{"formula": "CSe2", "sg": "Pbcn", "xc": "GLLB-SC", "calculated bandgap energy [eV]": 3.60}